Crystal  Space group  Theory  Result  lab value
ZnSiAsP  I2₁2₁2₁, no. 24  r²SCAN  calculated density 4.109 g/cm^3; average distance from each atom to its closest neighbor 2.318 Å; a-axis lattice constant 5.468 Å; lattice constant b 5.506 Å; length of lattice vector c 10.70 Å; avg. distance from P to its 4 NNs 2.325 Å  -
ordered Zr₁.₅Ti₀.₅PS₂  Pm, no. 6  r²SCAN+D3(BJ)  calculated density 4.242 g/cm^3; average distance from each atom to its closest neighbor 2.515 Å; a-axis lattice constant 6.271 Å; lattice constant b 3.624 Å; length of lattice vector c 9.061 Å; lattice parameter β (conventional cell) 103.4 deg  -
VW₂NbC₄  Cmm2, no. 35  r²SCAN  calculated density 11.12 g/cm^3; average distance from each atom to its closest neighbor 2.176 Å; a-axis lattice constant 5.612 Å; lattice constant b 5.853 Å; length of lattice vector c 5.086 Å; average distance from the V site to its 6 nearest neighbors 2.203 Å  -
InCuSiS₄  I4̄, no. 82  r²SCAN  calculated density 3.642 g/cm^3; average distance from each atom to its closest neighbor 2.209 Å; a-axis lattice constant 5.596 Å; length of lattice vector c 9.745 Å; average distance from the S site to its 3 nearest neighbors 2.308 Å  -
YIn₂Sc₂N₅  R3m, no. 160  r²SCAN  calculated density 6.350 g/cm^3; average distance from each atom to its closest neighbor 2.300 Å; a-axis lattice constant 3.305 Å; length of lattice vector c 39.68 Å; average distance from the Y site to its 6 nearest neighbors 2.376 Å  -
ZnAgHf₄N₂  P6̄m2, no. 187  r²SCAN  calculated density 12.02 g/cm^3; average distance from each atom to its closest neighbor 2.411 Å; a-axis lattice constant 3.215 Å; length of lattice vector c 14.12 Å; average distance from the Ag site to its 12 nearest neighbors 3.106 Å  -
MgTaZn2  Fm-3m  r²SCAN  calculated density 8.660 g/cm^3; average distance from each atom to its closest neighbor 2.756 Å; a-axis lattice constant 6.364 Å; average distance from the Ta site to its 8 nearest neighbors 2.756 Å  -
Cd₇S₄Se₃  R3m, no. 160  r²SCAN  calculated density 5.092 g/cm^3; average distance from each atom to its closest neighbor 2.574 Å; a-axis lattice constant 4.235 Å; length of lattice vector c 72.58 Å; average distance from the Cd site to its 4 nearest neighbors 2.594 Å  -
YInGaAlAs4  Pm  r²SCAN  calculated density 4.653 g/cm^3; average distance from each atom to its closest neighbor 2.521 Å; a-axis lattice constant 5.937 Å; lattice constant b 4.179 Å; length of lattice vector c 8.630 Å; lattice parameter β (conventional cell) 90.13 deg  -
fluorite-type magnesium difluoride  -  r²SCAN  calculated density 3.510 g/cm^3; average distance from each atom to its closest neighbor 2.123 Å; a-axis lattice constant 4.904 Å; shortest Mg–X distance (X any atom) 2.123 Å  MgF2 (P42/mnm): density 3.18 g/cm³ (Irtran 1)
Ta2HfC3  Immm  r²SCAN  calculated density 13.88 g/cm^3; average distance from each atom to its closest neighbor 2.247 Å; a-axis lattice constant 3.194 Å; lattice constant b 4.510 Å; length of lattice vector c 9.577 Å; average distance from the Hf site to its 6 nearest neighbors 2.273 Å  -
SeO2  P212121  GGA-PBEsol  calculated density 4.140 g/cm^3; average distance from each atom to its closest neighbor 1.691 Å; a-axis lattice constant 4.293 Å; length of lattice vector c 7.926 Å; average distance from the Se site to its 4 nearest neighbors 1.958 Å  SeO2 (selenolite, tetragonal, P42/mbc): density 4.161 g/cm³ (299 K, X-ray diffraction)
TiSi₅C₆  P3m1, no. 156  r²SCAN  calculated density 3.343 g/cm^3; average distance from each atom to its closest neighbor 1.899 Å; a-axis lattice constant 3.109 Å; length of lattice vector c 15.44 Å; average distance from the Ti site to its 4 nearest neighbors 2.002 Å  -
In3Ga2Al2Sb7  I-4m2  r²SCAN  calculated density 5.209 g/cm^3; average distance from each atom to its closest neighbor 2.721 Å; a-axis lattice constant 4.472 Å; length of lattice vector c 44.33 Å; average distance from the Sb site to its 4 nearest neighbors 2.741 Å  -
Pb3CdSeTe3  Amm2  HSE06  calculated density 7.420 g/cm^3; average distance from each atom to its closest neighbor 2.911 Å; a-axis lattice constant 4.551 Å; lattice constant b 12.29 Å; length of lattice vector c 9.572 Å; average distance from the Cd site to its 4 nearest neighbors 2.894 Å  -
ordered Mg₀.₂Cd₀.₂Zn₀.₆S  R3m, no. 160  r²SCAN  calculated density 3.851 g/cm^3; average distance from each atom to its closest neighbor 2.371 Å; a-axis lattice constant 3.904 Å; length of lattice vector c 48.33 Å; average distance from the S site to its 4 nearest neighbors 2.402 Å  -